Calculated properties

Compound  Space group  Case  Functional  Remark  Result  experiment
MgO  Fm-3m  temperature: 300, grain: 20  Boltzmann equation in PET-OMat, on a structure that the potential relaxed and DFT didn't  -  orientationally averaged κ_ph at room temperature from the BTE with MLIP force constants 44.43 W/(m K); largest principal value of the lattice thermal conductivity tensor at room temperature (machine learning interatomic potential, phonon BTE) 44.43 W/(m K); κ_L along the lowest-κ direction at room temperature (MLIP, BTE) 44.43 W/(m K); max/min LTC anisotropy at room temperature (MLIP-BTE) 1.00; isotopically pure mean κ_L at room temperature (MLIP, BTE) 49.02 W/(m K); avg. phonon linewidth/frequency (300 K, BTE, ML potential) 0.94 %  thermal conductivity 36 W/(m K) (cubic)
MgF2 (magnesium fluoride)  P4_2/mnm  temperature: 300, grain: 20  Boltzmann equation in PET-MAD, on a structure that the potential relaxed and DFT didn't  -  orientationally averaged κ_ph at room temperature from the BTE with MLIP force constants 22.71 W/(m K); largest principal value of the lattice thermal conductivity tensor at room temperature (machine learning interatomic potential, phonon BTE) 29.85 W/(m K); κ_L along the lowest-κ direction at room temperature (MLIP, BTE) 19.15 W/(m K); max/min LTC anisotropy at room temperature (MLIP-BTE) 1.56; isotopically pure mean κ_L at room temperature (MLIP, BTE) 23.07 W/(m K); avg. phonon linewidth/frequency (300 K, BTE, ML potential) 1.15 %  thermal conductivity 14.7 W/(m K) (ceramic, 300 K, hot pressed)
GeV2O4  Fd-3m  temperature: 300  Boltzmann equation in PET-OMat, on a structure that the potential relaxed and DFT didn't  -  orientationally averaged κ_ph at room temperature from the BTE with MLIP force constants 32.70 W/(m K); largest principal value of the lattice thermal conductivity tensor at room temperature (machine learning interatomic potential, phonon BTE) 32.70 W/(m K); κ_L along the lowest-κ direction at room temperature (MLIP, BTE) 32.70 W/(m K); max/min LTC anisotropy at room temperature (MLIP-BTE) 1.00; isotopically pure mean κ_L at room temperature (MLIP, BTE) 33.39 W/(m K); avg. phonon linewidth/frequency (300 K, BTE, ML potential) 0.56 %  -
Li2CdSi  F-43m  temperature: 300  Boltzmann equation in PET-MAD, on a structure that the potential relaxed and DFT didn't  -  orientationally averaged κ_ph at room temperature from the BTE with MLIP force constants 2.68 W/(m K); largest principal value of the lattice thermal conductivity tensor at room temperature (machine learning interatomic potential, phonon BTE) 2.68 W/(m K); κ_L along the lowest-κ direction at room temperature (MLIP, BTE) 2.68 W/(m K); max/min LTC anisotropy at room temperature (MLIP-BTE) 1.00; isotopically pure mean κ_L at room temperature (MLIP, BTE) 2.72 W/(m K); avg. phonon linewidth/frequency (300 K, BTE, ML potential) 4.85 %  -
ZnGa2GeN4  Pmn2_1  temperature: 300  Boltzmann equation in PET-MAD, on a structure that the potential relaxed and DFT didn't  -  orientationally averaged κ_ph at room temperature from the BTE with MLIP force constants 92.45 W/(m K); largest principal value of the lattice thermal conductivity tensor at room temperature (machine learning interatomic potential, phonon BTE) 97.69 W/(m K); κ_L along the lowest-κ direction at room temperature (MLIP, BTE) 87.34 W/(m K); max/min LTC anisotropy at room temperature (MLIP-BTE) 1.12; isotopically pure mean κ_L at room temperature (MLIP, BTE) 101.56 W/(m K); avg. phonon linewidth/frequency (300 K, BTE, ML potential) 0.45 %  -
FeAuO2  R-3m  temperature: 300  Boltzmann equation in PET-OMat, on a structure that the potential relaxed and DFT didn't  without scattering by spins  orientationally averaged κ_ph at room temperature from the BTE with MLIP force constants 22.71 W/(m K); largest principal value of the lattice thermal conductivity tensor at room temperature (machine learning interatomic potential, phonon BTE) 34.46 W/(m K); κ_L along the lowest-κ direction at room temperature (MLIP, BTE) 16.83 W/(m K); max/min LTC anisotropy at room temperature (MLIP-BTE) 2.05; isotopically pure mean κ_L at room temperature (MLIP, BTE) 22.75 W/(m K); κ_lat (a axis, 300 K, MLIP-BTE) 16.83 W/(m K)  -
Y2Sc2Te3Se2S2  P-1  temperature: 300  Boltzmann equation in PET-MAD, on a structure that the potential relaxed and DFT didn't  -  orientationally averaged κ_ph at room temperature from the BTE with MLIP force constants 2.27 W/(m K); largest principal value of the lattice thermal conductivity tensor at room temperature (machine learning interatomic potential, phonon BTE) 3.05 W/(m K); κ_L along the lowest-κ direction at room temperature (MLIP, BTE) 1.14 W/(m K); max/min LTC anisotropy at room temperature (MLIP-BTE) 2.66; isotopically pure mean κ_L at room temperature (MLIP, BTE) 2.30 W/(m K); avg. phonon linewidth/frequency (300 K, BTE, ML potential) 2.13 %  -
Mg3MnO4  Cmmm  temperature: 300  Boltzmann equation in PET-OMat, on a structure that the potential relaxed and DFT didn't  -  orientationally averaged κ_ph at room temperature from the BTE with MLIP force constants 16.60 W/(m K); largest principal value of the lattice thermal conductivity tensor at room temperature (machine learning interatomic potential, phonon BTE) 18.09 W/(m K); κ_L along the lowest-κ direction at room temperature (MLIP, BTE) 15.02 W/(m K); max/min LTC anisotropy at room temperature (MLIP-BTE) 1.20; isotopically pure mean κ_L at room temperature (MLIP, BTE) 17.03 W/(m K); avg. phonon linewidth/frequency (300 K, BTE, ML potential) 1.60 %  -
LaCd2ZnP3  P6_3/mmc  temperature: 300  Boltzmann equation in PET-MAD, on a structure that the potential relaxed and DFT didn't  -  orientationally averaged κ_ph at room temperature from the BTE with MLIP force constants 4.63 W/(m K); largest principal value of the lattice thermal conductivity tensor at room temperature (machine learning interatomic potential, phonon BTE) 6.13 W/(m K); κ_L along the lowest-κ direction at room temperature (MLIP, BTE) 1.71 W/(m K); max/min LTC anisotropy at room temperature (MLIP-BTE) 3.58; isotopically pure mean κ_L at room temperature (MLIP, BTE) 4.72 W/(m K); avg. phonon linewidth/frequency (300 K, BTE, ML potential) 2.77 %  -
Cs2YReN4  Pmn2_1  temperature: 300  Boltzmann equation in PET-MAD, on a structure that the potential relaxed and DFT didn't  -  orientationally averaged κ_ph at room temperature from the BTE with MLIP force constants 0.97 W/(m K); largest principal value of the lattice thermal conductivity tensor at room temperature (machine learning interatomic potential, phonon BTE) 1.08 W/(m K); κ_L along the lowest-κ direction at room temperature (MLIP, BTE) 0.80 W/(m K); max/min LTC anisotropy at room temperature (MLIP-BTE) 1.35; isotopically pure mean κ_L at room temperature (MLIP, BTE) 0.97 W/(m K); avg. phonon linewidth/frequency (300 K, BTE, ML potential) 2.87 %  -
BiScS3  Pnma  temperature: 300  Boltzmann equation in PET-MAD, on a structure that the potential relaxed and DFT didn't  -  orientationally averaged κ_ph at room temperature from the BTE with MLIP force constants 2.72 W/(m K); largest principal value of the lattice thermal conductivity tensor at room temperature (machine learning interatomic potential, phonon BTE) 4.94 W/(m K); κ_L along the lowest-κ direction at room temperature (MLIP, BTE) 0.95 W/(m K); max/min LTC anisotropy at room temperature (MLIP-BTE) 5.21; isotopically pure mean κ_L at room temperature (MLIP, BTE) 2.73 W/(m K); avg. phonon linewidth/frequency (300 K, BTE, ML potential) 2.46 %  -
ZnAlON  P3m1  temperature: 300, grain: 20  Boltzmann equation in PET-MAD, on a structure that the potential relaxed and DFT didn't  -  orientationally averaged κ_ph at room temperature from the BTE with MLIP force constants 43.97 W/(m K); largest principal value of the lattice thermal conductivity tensor at room temperature (machine learning interatomic potential, phonon BTE) 54.03 W/(m K); κ_L along the lowest-κ direction at room temperature (MLIP, BTE) 23.87 W/(m K); max/min LTC anisotropy at room temperature (MLIP-BTE) 2.26; isotopically pure mean κ_L at room temperature (MLIP, BTE) 46.50 W/(m K); avg. phonon linewidth/frequency (300 K, BTE, ML potential) 0.74 %  -
Cu6HfO8  Fm-3m  temperature: 300, grain: 50  Boltzmann equation in PET-OMat, on a structure that the potential relaxed and DFT didn't  -  orientationally averaged κ_ph at room temperature from the BTE with MLIP force constants 8.40 W/(m K); largest principal value of the lattice thermal conductivity tensor at room temperature (machine learning interatomic potential, phonon BTE) 8.40 W/(m K); κ_L along the lowest-κ direction at room temperature (MLIP, BTE) 8.40 W/(m K); max/min LTC anisotropy at room temperature (MLIP-BTE) 1.00; isotopically pure mean κ_L at room temperature (MLIP, BTE) 8.47 W/(m K); avg. phonon linewidth/frequency (300 K, BTE, ML potential) 2.33 %  -
PbCuGe2O6  Pbca  temperature: 300  Boltzmann equation in PET-OMat, on a structure that the potential relaxed and DFT didn't  -  orientationally averaged κ_ph at room temperature from the BTE with MLIP force constants 1.03 W/(m K); largest principal value of the lattice thermal conductivity tensor at room temperature (machine learning interatomic potential, phonon BTE) 1.40 W/(m K); κ_L along the lowest-κ direction at room temperature (MLIP, BTE) 0.71 W/(m K); max/min LTC anisotropy at room temperature (MLIP-BTE) 1.96; isotopically pure mean κ_L at room temperature (MLIP, BTE) 1.04 W/(m K); avg. phonon linewidth/frequency (300 K, BTE, ML potential) 4.82 %  -
GaBO3 (gallium borate)  R-3c  temperature: 300  Boltzmann equation in PET-MAD, on a structure that the potential relaxed and DFT didn't  -  orientationally averaged κ_ph at room temperature from the BTE with MLIP force constants 15.39 W/(m K); largest principal value of the lattice thermal conductivity tensor at room temperature (machine learning interatomic potential, phonon BTE) 16.27 W/(m K); κ_L along the lowest-κ direction at room temperature (MLIP, BTE) 14.95 W/(m K); max/min LTC anisotropy at room temperature (MLIP-BTE) 1.09; isotopically pure mean κ_L at room temperature (MLIP, BTE) 15.69 W/(m K); avg. phonon linewidth/frequency (300 K, BTE, ML potential) 1.17 %  -
GdBO3 (gadolinium borate)  C2/c  temperature: 300  Boltzmann equation in PET-OMat, on a structure that the potential relaxed and DFT didn't  -  orientationally averaged κ_ph at room temperature from the BTE with MLIP force constants 4.98 W/(m K); largest principal value of the lattice thermal conductivity tensor at room temperature (machine learning interatomic potential, phonon BTE) 5.72 W/(m K); κ_L along the lowest-κ direction at room temperature (MLIP, BTE) 4.49 W/(m K); max/min LTC anisotropy at room temperature (MLIP-BTE) 1.28; isotopically pure mean κ_L at room temperature (MLIP, BTE) 5.03 W/(m K); avg. phonon linewidth/frequency (300 K, BTE, ML potential) 2.05 %  -